First-principles data

Q: What does HISS + one-dimensional multiphonon theory with HSE06 coupling give for a zinc atom occupying a titanium lattice site in anatase (titania) (M_tot = 1 μ_B at q = +1, M_tot = 0 μ_B at q = 0) (remark: the same atoms are lower as another defect; other routes probably dominate; such values missed their lab check badly, and real capture can be far faster)?
A: The direct nonradiative multiphonon electron capture cross section at room temperature, initial charge state +1 is 1.7e-22 cm².

Q: What does DD-r2SCAN + one-dimensional multiphonon theory with HSE06 coupling give for a gold atom occupying a gallium lattice site in monoclinic gallium(III) oxide (Ga site surrounded by 6 O atoms averaging 2.00 Å away, m_tot(q = +1) = 1 μB, m_tot(q = 0) = 0 μB) (remark: the host also self-traps holes; depends on where the coupling is taken; such values missed their lab check badly, and real capture can be far faster)?
A: The hole capture cross-section σp at room temperature via direct multiphonon emission, defect charge q = 0 before capture is 2.4e-20 cm².